DFT results

TiN(111) with a full layer of O in the places of the next N, and H on one O in three, carrying the product of O-H* + WF6 → O-WF5* + HF, reaction WF5* + H2 → WHF4* + HF, lateral cell area 0.93 nm², under 10 Pa of gas by transition-state theory on r2SCAN+rVV10 (remark: not checked against measurements) => Arrhenius activation energy of the reaction from the adsorbed state (250 °C) 1.75 eV, log10 of the prefactor of the reaction from the adsorbed state in s⁻¹ (250 °C) 9.7, log10 of the rate constant of the reaction from the adsorbed state in s⁻¹ (250 °C) -7.2, log10 of the reverse rate constant in s⁻¹ (250 °C) 6.4, log10 of the reaction probability per collision (250 °C) -19.4
amorphous Al2O3 film surface with an areal OH density of 7.2/nm², trimethylindium adsorbed on a full inhibitor layer of aniline (bound by aniline + OH* → C6H6N* + H2O; 4.5 per nm²), 1.11 nm² supercell by r2SCAN+rVV10 (remark: one patch of a glass that a learned potential made; the slab has a lower form) => shortest distance from the molecule's In to an inhibitor's C 3.00 Å, height of the precursor's In above the undisturbed layer's top heavy atom 2.4 Å, net Bader charge of the adsorbed molecule -0.03 e